Relaxed structures from a DFT study of Mo((CH3)3CN)2(N(CH3)2)2 adsorbed on Mo(110) precovered with 24.0 B per nm²

They can include metastable forms and reference structures, such as a clean host or a free molecule. Learned potentials proposed many of the starting structures, and made any amorphous part.

A slab (B42C12H30Mo101N4), relaxed in rev-vdW-DF2 with the first 50 atoms held:
189
Lattice="13.6343 0 0 -4.5448 12.8545 0 0 0 30" pbc="T T F"
Mo 0 0 6
Mo 2.727 0 6
Mo 5.454 0 6
Mo 8.181 0 6
Mo 10.907 0 6
Mo -0.909 2.571 6
Mo 1.818 2.571 6
Mo 4.545 2.571 6
Mo 7.272 2.571 6
Mo 9.998 2.571 6
Mo -1.818 5.142 6
Mo 0.909 5.142 6
Mo 3.636 5.142 6
Mo 6.363 5.142 6
Mo 9.089 5.142 6
Mo -2.727 7.713 6
Mo 0 7.713 6
Mo 2.727 7.713 6
Mo 5.454 7.713 6
Mo 8.181 7.713 6
Mo -3.636 10.284 6
Mo -0.909 10.284 6
Mo 1.818 10.284 6
Mo 4.545 10.284 6
Mo 7.272 10.284 6
Mo 0.909 1.286 8.226
Mo 3.636 1.286 8.226
Mo 6.363 1.286 8.226
Mo 9.089 1.286 8.226
Mo 11.816 1.286 8.226
Mo 0 3.856 8.226
Mo 2.727 3.856 8.226
Mo 5.454 3.856 8.226
Mo 8.181 3.856 8.226
Mo 10.907 3.856 8.226
Mo -0.909 6.427 8.226
Mo 1.818 6.427 8.226
Mo 4.545 6.427 8.226
Mo 7.272 6.427 8.226
Mo 9.999 6.427 8.226
Mo -1.818 8.998 8.226
Mo 0.909 8.998 8.226
Mo 3.636 8.998 8.226
Mo 6.363 8.998 8.226
Mo 9.089 8.998 8.226
Mo -2.727 11.569 8.226
Mo 0 11.569 8.226
Mo 2.727 11.569 8.226
Mo 5.454 11.569 8.226
Mo 8.181 11.569 8.226
Mo 8.234 0.029 10.29
Mo 2.766 0.117 10.329
Mo 9.045 5.098 10.316
Mo 7.205 2.541 10.397
Mo 10.033 2.545 10.401
Mo 12.702 2.527 10.414
Mo 11.805 5.114 10.381
Mo 6.361 5.155 10.435
Mo -2.69 7.791 10.377
Mo 1.777 10.206 10.431
Mo 0.017 0.004 10.549
Mo 1.798 2.603 10.508
Mo 4.543 2.583 10.492
Mo 0.874 5.141 10.487
Mo 3.638 5.141 10.486
Mo -0.031 7.667 10.513
Mo 2.714 7.686 10.517
Mo 5.47 7.734 10.514
Mo 8.145 7.769 10.457
Mo 4.626 10.214 10.493
Mo -3.616 10.329 10.507
Mo -0.863 10.297 10.491
Mo 0.881 12.845 10.498
Mo 6.389 12.801 10.513
Mo 7.306 10.286 10.598
Mo 2.943 11.598 12.233
Mo 9.983 6.452 12.273
Mo -2.294 11.907 12.439
Mo 8.157 3.691 12.49
Mo 9.116 1.316 12.573
Mo -0.253 3.762 12.59
Mo 11.736 1.262 12.698
Mo 5.406 3.852 12.727
Mo 10.679 3.941 12.678
Mo 7.349 6.272 12.676
Mo 4.614 6.487 12.695
Mo 6.531 1.109 12.78
Mo 0.922 1.351 12.809
Mo 3.798 1.387 12.845
Mo 2.625 3.903 12.767
Mo -1.06 6.289 12.784
Mo 1.851 6.325 12.784
Mo 0.775 8.737 12.827
Mo 3.459 8.981 12.838
Mo -1.924 9.189 12.802
Mo 9.077 8.909 12.899
Mo 6.406 8.924 12.953
Mo 5.545 11.458 13.038
Mo 8.459 11.579 12.98
Mo 0.298 11.348 13.063
B 2.036 10.39 13.901
B 9 5.221 13.972
B -3.333 10.635 13.981
B 6.9 2.863 14.15
B 10.938 7.438 14.093
B 3.816 12.652 14.067
B -3.525 12.354 14.222
B 7.289 4.498 14.329
B 2.153 12.088 14.349
B 10.087 0.48 14.423
B -0.434 2.122 14.411
B 11.739 2.953 14.35
B -1.601 4.654 14.45
B 4.227 4.952 14.434
B 10.656 5.729 14.351
B 9.269 6.927 14.423
B 7.815 7.828 14.397
B -1.002 7.884 14.394
B 4.889 9.812 14.432
B -1.595 10.836 14.381
B 3.605 10.919 14.358
B 7.025 12.527 14.396
B 5.225 0.318 14.473
B 2.319 0.657 14.472
B 5.379 2.128 14.486
B 2.409 2.395 14.482
B 4.003 3.171 14.513
B 0.916 3.27 14.499
B 0.152 4.984 14.524
B 5.95 5.476 14.458
B 0.355 6.763 14.536
B 6.246 7.204 14.497
B 4.813 8.134 14.528
B -0.92 12.529 14.493
B 3.355 7.138 14.554
B -0.513 9.574 14.641
B 10.126 2.269 14.651
B 1.831 7.685 14.72
B 13.183 0.305 14.847
B 4.798 6.49 15.128
B 0.409 8.338 15.243
B -0.638 3.521 15.522
N 9.592 2.585 16.046
H 8.233 0.947 16.087
Mo 11.499 1.295 16.268
H 7.497 2.557 16.326
N 13.376 0.073 16.385
H 10.53 4.457 16.38
H 9.553 10.935 16.421
H 7.772 11.08 16.392
C 8.373 1.929 16.548
H 8.749 4.479 16.479
H 1.133 1.634 16.697
C 9.657 3.893 16.704
N -1.049 3.002 16.849
C 8.693 11.517 16.797
H 4.725 11.058 16.999
H -2.765 12.85 16.96
C 0.896 0.643 17.089
H -0.869 5.696 17.191
H 1.303 4.236 17.331
N 10.744 0.351 17.548
H 3.549 12.284 17.533
H 8.45 1.816 17.635
H 9.706 3.733 17.793
H 8.687 11.468 17.891
C 4.355 11.621 17.868
C -0.685 3.705 18.107
C -1.204 5.163 18.094
H 11.337 5.218 18.149
H 0.659 0.711 18.163
C 0.854 3.801 18.238
H 1.317 2.826 18.422
H 6.763 10.598 18.46
C 5.506 12.395 18.537
H 3.933 10.904 18.589
H -0.797 5.696 18.966
H 1.102 4.457 19.085
C 6.464 11.369 19.179
H 8.843 1.216 19.321
H 12.732 1.928 19.349
H 11.27 2.939 19.258
C 12.368 2.966 19.31
H 7.36 11.864 19.582
C 9.533 0.443 19.677
H 5.941 10.876 20.01
H 10.371 0.933 20.191
H -0.977 3.47 20.245
H 4.451 12.675 20.407

A slab (B42Mo100), relaxed in rev-vdW-DF2 with the first 50 atoms held:
142
Lattice="13.6343 0 0 -4.5448 12.8545 0 0 0 30" pbc="T T F"
Mo 0 0 6
Mo 2.727 0 6
Mo 5.454 0 6
Mo 8.181 0 6
Mo 10.907 0 6
Mo -0.909 2.571 6
Mo 1.818 2.571 6
Mo 4.545 2.571 6
Mo 7.272 2.571 6
Mo 9.998 2.571 6
Mo -1.818 5.142 6
Mo 0.909 5.142 6
Mo 3.636 5.142 6
Mo 6.363 5.142 6
Mo 9.089 5.142 6
Mo -2.727 7.713 6
Mo 0 7.713 6
Mo 2.727 7.713 6
Mo 5.454 7.713 6
Mo 8.181 7.713 6
Mo -3.636 10.284 6
Mo -0.909 10.284 6
Mo 1.818 10.284 6
Mo 4.545 10.284 6
Mo 7.272 10.284 6
Mo 0.909 1.286 8.226
Mo 3.636 1.286 8.226
Mo 6.363 1.286 8.226
Mo 9.089 1.286 8.226
Mo 11.816 1.286 8.226
Mo 0 3.856 8.226
Mo 2.727 3.856 8.226
Mo 5.454 3.856 8.226
Mo 8.181 3.856 8.226
Mo 10.907 3.856 8.226
Mo -0.909 6.427 8.226
Mo 1.818 6.427 8.226
Mo 4.545 6.427 8.226
Mo 7.272 6.427 8.226
Mo 9.999 6.427 8.226
Mo -1.818 8.998 8.226
Mo 0.909 8.998 8.226
Mo 3.636 8.998 8.226
Mo 6.363 8.998 8.226
Mo 9.089 8.998 8.226
Mo -2.727 11.569 8.226
Mo 0 11.569 8.226
Mo 2.727 11.569 8.226
Mo 5.454 11.569 8.226
Mo 8.181 11.569 8.226
Mo 8.237 0.025 10.288
Mo 9.044 5.101 10.325
Mo 2.769 0.101 10.363
Mo 7.207 2.545 10.406
Mo 12.704 2.541 10.418
Mo 10.028 2.557 10.381
Mo 6.362 5.148 10.446
Mo 11.806 5.12 10.374
Mo -2.7 7.791 10.387
Mo 1.769 10.203 10.418
Mo 0.023 -0.001 10.53
Mo 1.805 2.602 10.508
Mo 4.542 2.581 10.5
Mo 0.878 5.14 10.488
Mo 3.642 5.136 10.489
Mo -0.034 7.673 10.505
Mo 2.715 7.684 10.511
Mo 5.467 7.731 10.521
Mo 8.14 7.764 10.461
Mo 4.623 10.21 10.484
Mo -3.617 10.325 10.51
Mo -0.872 10.31 10.495
Mo 6.396 12.799 10.483
Mo 0.882 12.851 10.494
Mo 7.31 10.283 10.59
Mo 2.916 11.587 12.214
Mo 9.962 6.441 12.29
Mo 9.101 1.297 12.504
Mo 8.166 3.68 12.53
Mo -2.349 11.931 12.506
Mo 11.799 1.273 12.626
Mo -0.252 3.793 12.604
Mo 5.431 3.836 12.74
Mo 10.685 3.945 12.673
Mo 7.346 6.255 12.685
Mo 4.61 6.472 12.699
Mo 6.53 1.109 12.788
Mo 0.944 1.37 12.791
Mo 2.641 3.907 12.787
Mo -1.08 6.341 12.761
Mo 1.845 6.333 12.78
Mo 0.752 8.753 12.804
Mo 3.441 8.983 12.84
Mo -1.953 9.236 12.817
Mo 3.798 1.38 12.859
Mo 9.07 8.908 12.907
Mo 8.426 11.552 12.941
Mo 6.399 8.915 12.953
Mo 0.281 11.376 13.037
Mo 5.542 11.482 13.002
B 2.016 10.397 13.894
B 8.995 5.219 14.042
B -3.372 10.66 14.038
B 3.795 12.666 14.036
B 10.922 7.466 14.084
B 10.286 2.192 14.176
B 6.923 2.852 14.214
B 3.597 10.927 14.345
B 2.145 12.089 14.338
B 10.042 0.524 14.389
B 11.736 2.999 14.418
B 7.315 4.487 14.402
B -1.621 4.732 14.446
B 4.246 4.926 14.437
B 0.217 5.102 14.389
B 10.639 5.763 14.399
B 9.26 6.944 14.442
B 7.803 7.828 14.398
B -1.009 7.929 14.378
B 4.89 9.829 14.404
B -1.609 10.856 14.405
B -3.636 12.378 14.365
B 6.971 12.567 14.355
B 5.218 0.315 14.474
B 13.066 0.39 14.471
B 2.289 0.627 14.525
B -0.45 2.106 14.475
B 5.4 2.119 14.519
B 2.441 2.351 14.49
B 0.984 3.201 14.461
B 4.023 3.154 14.516
B 5.951 5.465 14.478
B 0.355 6.847 14.486
B 3.351 7.178 14.542
B 6.237 7.195 14.492
B 4.816 8.141 14.507
B -0.923 12.527 14.504
B -0.524 9.609 14.645
B 1.836 7.752 14.694
B -0.488 3.678 15.107
B 4.778 6.489 15.116
B 0.405 8.383 15.236
